DFT results

α-cristobalite SiO2(101) surface with 4.9 single silanol groups per nm², band of the twist of SiH2 bonded to Cl and O (one mode per cell) at the reacting site after the step O-SiMe3* + SiH2Cl2 → O-SiH2Cl* + SiMe3Cl (earlier: SiMe3(NMe2) binds at O-H and loses NMe2 as HNMe2), supercell cross-section 1.6 nm² by rev-vdW-DF2 (remark: not checked against measurements; the product may have lower forms) → out-of-plane IR intensity per cell 0.9 km/mol